Simulation summary

MgAl2O4 with an amorphous structure, one Kr atom, at one cell's bottleneck, centred 0.8 Å from the nearest atom of the undisturbed glass, closest contact Kr to Al 2.43 Å by r²SCAN+rVV10 (remark: a learned potential made the glass; bonds of the glass change; a lower path may be missing) → jump length across the barrier 0.8 angstrom, largest net atomic displacement in the glass network on barrier crossing 1.5 angstrom, barrier height of that single hop above the higher of its two minima, at coarser numerical settings 0.20 eV, saddle-point energy of that single hop relative to its lower-energy endpoint (lower-precision settings) 0.32 eV